{"formula": "Sc2S2Te", "sg": "Immm", "case": "-1.5% biaxial strain in the (001) plane", "xc": "HSE06", "CBM effective mass [m_0]": 0.62}
{"formula": "MnPt7", "sg": "I4/mmm", "case": "+2.25% strain applied along the [001] axis", "xc": "PBEsol", "calculated band-gap energy [eV]": 0.00}